| Crystal | Space group | Functional | ΔEf [eV per atom] |
|---|---|---|---|
| Ga1 In1 Ni3 S2 | R-3m | DFT (r2SCAN) | -0.44 |
| Ra3Al2Si2 | Immm | DFT (r2SCAN) | -0.32 |
| Al2 B2 Ba1 O7 | R32 | DFT-PBEsol | -2.87 |
| TlNi2Se3 | R-3m | r2SCAN+rVV10 | -0.40 |
| Cs2 S2 | Pbam | r2SCAN+rVV10 | -1.16 |
| Ba2 O6 Rh1 Sb1 | Fm-3m | DFT (r2SCAN) | -2.08 |
| SrGa2GeO6 | C2/m | DFT (r2SCAN) | -2.26 |
| K2 Pd1 S2 | Immm | r2SCAN+rVV10 | -1.08 |